Simulation summary

- MgZn2Te3 (P3m1): HSE06@PBE calculated energy band gap 2.0 eV
- RbSn2AsBr2 (P-6m2), on the lattice of RbPb2AsBr2: DFT (PBEsol) bulk modulus B 26 GPa
- GeSi3 (No. 156), uniaxial strain ε = -0.8% along [0001]: DFT (PBE) lowest Γ-point phonon frequency excluding acoustic modes (imaginary reported as negative) 83.84 1/cm
- Al7Au3Lu (No. 167): r2SCAN meta-GGA DOS near EF (about ±0.4 eV) 0.178 states/eV per atom
- AgMgP (No. 189): DFT (PBE) lowest Γ-point phonon frequency excluding acoustic modes (imaginary reported as negative) 58.64 1/cm
- HfO8Ti3 (No. 6): GFN1-xTB (tight binding) (remark: doubtful: it relaxed to a cell whose proportions differ from the given one's by over 8%) harmonic average of the effective mass of holes over crystal directions 1.487 m0
- RuNi3Si4 (Pm), -0.5% biaxial strain in the (001) plane: DFT (PBE) unit-cell edge length a 5.420 Å, length of lattice vector b 3.053 Å, unit-cell parameter c 6.058 Å, density 6.451 g cm⁻³, average nearest-neighbor distance ⟨dNN⟩ 2.321 Å, min. Si–1NN distance 2.295 Å
- Al4Mn2NiZn (No. 47): DFT (PBEsol) net magnetization 0.6 μB per atom
- titanium monosilicide (No. 65), uniaxial strain ε = -1% along [100]: DFT-LDA average volume per atom 14 Å3/atom
- AsBrNaY (No. 123), (001)-plane biaxial strain: -2%: CHGNet 0.3.0 (machine-learned potential) average volume per atom 25 Å3/atom
- S2SeTeZr2 (No. 156): PBE+D3(BJ) density 5.197 g cm⁻³, average nearest-neighbor distance ⟨dNN⟩ 2.631 Å, unit-cell edge length a 3.715 Å, unit-cell parameter c 24.23 Å, mean Zr-site bond distance (CN = 6) 2.674 Å
- MoSTe (No. 186): DFT (PBE) calculated minimum direct band gap 1.301 eV
- Ge2HfO8Zr (No. 21): DFT (PBEsol) effective mass of electrons 0.56 m0
- Co4Fe3Ni5 (No. 10), shear strain of +3% between the [001] and [010] directions: DFT (PBEsol) average nearest-neighbor distance ⟨dNN⟩ 2.414 Å, min. Co–1NN distance 2.413 Å, d_max from Co to its first coordination shell 2.498 Å
- AuMn2Pd (No. 47): DFT (PBE) net magnetization 0.0 μB per atom
- 1T-hafnium disulfide, ε_biax = +3% in the (0001) plane, all other strains zero: GW (G₀W₀@LDA) calculated minimum direct band gap 2.911 eV